- TiNb2Ni2Ru in I4/mmm: r2SCAN+rVV10 (remark: doubtful: the cell and its end members may not have kept one structure) energy of mixing ΔE_mix (reference states: TiNb2Ru3 and TiNb2Ni3, both in space group P4/mmm) -12.12 meV atom⁻¹
- Nb4 Ni1 Ru5 Ti2 in I4/mmm: PBEsol (remark: doubtful: the cell and its end members may not have kept one structure) energy of mixing ΔE_mix (reference states: TiNb2Ru3 and TiNb2Ni3, both in space group P4/mmm) -5.644 meV atom⁻¹